* VCo<sub>3</sub>Be<sub>2</sub> in P-3m1: r2SCAN ρ 7.11 g/cm3, formation energy with respect to competing phases 37 meV atom⁻¹, energy of cohesion 4.63 eV/atom, density of states at the Fermi level 0.16 per eV per atom
* cubic BZO: r2SCAN ρ 6.18 g/cm3, formation energy with respect to competing phases -52 meV atom⁻¹, energy of cohesion 6.85 eV/atom; vs measured: density 6.26 g/cm³ (pycnometry)
* rock-salt PaP: r2SCAN ρ 9.82 g/cm3, energy of cohesion 6.34 eV/atom, density of states at the Fermi level 0.812 per eV per atom
* CsPtGe in Cmce: r2SCAN ρ 6.74 g/cm3, formation energy with respect to competing phases -27 meV atom⁻¹, energy of cohesion 3.88 eV/atom, density of states at the Fermi level 0.27 per eV per atom
* Ag<sub>2</sub>HfGeO<sub>5</sub> in P2<sub>1</sub>/c: r2SCAN+rVV10 ρ 7.71 g/cm3, formation energy with respect to competing phases 51 meV atom⁻¹, energy of cohesion 5.42 eV/atom
* NiIn4C2 in P-3: r2SCAN ρ 6.68 g/cm3, formation energy with respect to competing phases 29 meV atom⁻¹, energy of cohesion 4.27 eV/atom, density of states at the Fermi level 0.26 per eV per atom
* Cs<sub>12</sub>Pb<sub>12</sub>B<sub>12</sub>Se<sub>37</sub> in P1: r2SCAN+rVV10 ρ 5.14 g/cm3, formation energy with respect to competing phases 36 meV atom⁻¹, energy of cohesion 3.75 eV/atom
* Zn<sub>4</sub>MoN<sub>4</sub> in P1: r2SCAN ρ 6.03 g/cm3, formation energy with respect to competing phases 48 meV atom⁻¹, energy of cohesion 3.68 eV/atom, density of states at the Fermi level 0.02 per eV per atom
* CsLiMgH<sub>4</sub> in P-6: r2SCAN ρ 2.29 g/cm3, formation energy with respect to competing phases 39 meV atom⁻¹, energy of cohesion 2.24 eV/atom
* Mo2CoNiPt3 in Cmcm: r2SCAN ρ 15.09 g/cm3, formation energy with respect to competing phases 79 meV atom⁻¹, energy of cohesion 5.58 eV/atom, density of states at the Fermi level 0.80 per eV per atom
* α-LiErO<sub>2</sub>: r2SCAN ρ 6.99 g/cm3, formation energy with respect to competing phases 16 meV atom⁻¹
* CdZnSn2Sb4 in I-4m2: r2SCAN+rVV10 ρ 7.09 g/cm3, formation energy with respect to competing phases 145 meV atom⁻¹, energy of cohesion 2.56 eV/atom, density of states at the Fermi level 0.53 per eV per atom